{"compound": "CHC* on Co/Si-terminated CoSi(100) with Si* preadsorbed at 16.2 nm⁻²", "system": "1.17 nm² cell", "method": "optB88-vdW//rev-vdW-DF2", "remark": "the same calculation in rev-vdW-DF2 missed its lab check on clean surfaces; the surface itself rearranges; the layer rearranges into a lower form than its reference; the layer is metastable", "formation energy ΔE_f with respect to gaseous CH4 and H2 [eV]": 2.13, "shift in adsorption energy vs. the clean surface (positive if weaker) [eV]": -1.09}
{"compound": "CHNHC on Ru(10-11)", "method": "optB88-vdW//rev-vdW-DF2", "remark": "the same calculation in rev-vdW-DF2 missed its lab check", "formation energy relative to CH4(g), NH3(g) and H2(g) [eV]": 2.16}
{"compound": "acac adsorbed on Al/Co-terminated CoAl(110)", "system": "acac: acetylacetonate", "method": "RPBE//rev-vdW-DF2", "remark": "the same calculation in rev-vdW-DF2 missed its lab check", "formation energy relative to CH4(g), H2O(g) and H2(g) [eV]": 6.07}
{"compound": "SiH2Br adsorbed on Si-terminated TiSi(210) (axes b < c < a)", "method": "r²SCAN+rVV10//rev-vdW-DF2", "remark": "the same calculation in rev-vdW-DF2 missed its lab check", "formation energy relative to SiH4(g), HBr(g) and H2(g) [eV]": -2.07}